First-principles data

Cs4MgCdSn2 (C2/m), C2/m order with 33% unlike pairs; HSE06 (remark: doubtful: it includes the strain energy of another functional's geometry); relative energy taking the C2/m atomic ordering with 100% unlike-species pairs as zero -8.642 meV per atom
Mg3Pb3Cu4In4 (C2/m), C2/m order with 75% unlike pairs; PBEsol (remark: doubtful); relative energy taking the C2/m atomic ordering with 100% unlike-species pairs as zero 8.434 meV per atom
Rb$_{4}$CuAgP$_{2}$ (C2/m), ordered, space group C2/m, 33% unlike pairs; LDA (remark: doubtful: it includes the strain energy of another functional's geometry); relative energy taking the C2/m atomic ordering with 100% unlike-species pairs as zero 1.770 meV per atom
K$_{4}$CdZnSn$_{2}$ (Cm); r2SCAN; relative energy taking the C2/m atomic ordering with 100% unlike-species pairs as zero 0.607 meV per atom